HSE06 hybrid DFT gives monoclinic ordered TlBr0.8I0.2(110) surface in #12 (8.9 Å thick) a γ_surf of 0.13 J/m^2.
mTASK predicts that monoclinic AgZnGaTe3 in #8 has a hole effective mass mh* harmonically averaged over directions of 0.607 mₑ.
r2SCAN meta-GGA gives rhombohedral Mo6Ni7 in #166 a mean density of states in a window of roughly ±0.4 eV centred on EF of 1.132 states/eV per atom.
r2SCAN+D3(BJ)-ATM predicts that an Ir atom occupying a Ti lattice site (Ir_Ti) in ilmenite-type zinc metatitanate (substituted fraction x = 1/8) has a M_tot per cell of 1 Bohr magnetons and a maximum site-projected spin moment of 0.538 Bohr magnetons.
r2SCAN meta-GGA gives a (100) thin film of InAlO3 (ca. 10 Å thick, in the ordered crystal's own setting, outermost O sites occupied by Se) a VBM depth below vacuum of 6.06 eV.
GGA-PBEsol predicts that rhombohedral Rh3Co4(11-20) surface in #160 (5.2 Å thick) has a magnetic moment per atom of 1.30 μB/atom.
r2SCAN+D3(BJ) predicts that a neutral missing Hf atom (v_Hf) (site 2 of 4) in trigonal Hf4SSe5Te2 in #156 (36-atom supercell, elemental reference states) has a formation energy E_f of 5.06 eV.
r2SCAN meta-GGA predicts that tetragonal YbNi4As2(001) surface in #136 (9.2 Å thick) has a workfunction of 4.18 eV.